## IrO2 [P42/mnm], -1% uniaxial strain along [110]
rev-vdW-DF2 results
density of states within about 0.2 eV of the Fermi level: 0.484 states/eV per atom